Calculated properties

crystal, space group, system, theory, remark, work function φ [eV]
BiSb3Te4Se2, -, "neutral Sb-on-Se antisite (site 2 of 2) in a sheet, 20-atom cell", HSEsol, doubtful, 5.28
Ni, -, "(11-20)-oriented slab, about 8 Å thick, with iron in place of the outermost nickel", LDA, -, 3.78
TiSi (100) surface, No. 65, slab thickness = 5.4 Å, PBE, -, 3.90
BiSnCuAu (11-20) surface, No. 156, slab thickness = 4.4 Å, LDA, -, 4.46